Computed values

[DFT-HSE06] wurtzite GaN (P63mc), Ge on N's site, charge 0, spin 1/2, about C1 symmetry, nucleus: Ga with 4 N at 1.93 to 1.95 Å, 5.0 Å from the atom with the most spin: e²qQ/h for ⁶⁹Ga = -7.02 MHz, EFG asymmetry parameter η = 0.44, Voronoi spin population of the atom = 0.007 electrons, site-projected net spin of s character (PAW sphere) = 0.001 electrons, p-orbital spin population in the atom's PAW sphere = 0.004 electrons, d-projected spin magnetization within the atom's PAW sphere = 0.003 electrons
[PBEsol on HSE06 geometries] InGaZnO4 (P2/m), Zn–H complex (Zn_Ga–H_i), Ga and Zn ordered in rows, charge +1, spin 1/2, about C1 symmetry, nucleus: Ga with 5 O at 1.85 to 2.14 Å, 1.94 Å from the atom with the most spin: e²qQ/h for ⁶⁹Ga = 11.1 MHz, Voronoi spin population of the atom = -0.004 electrons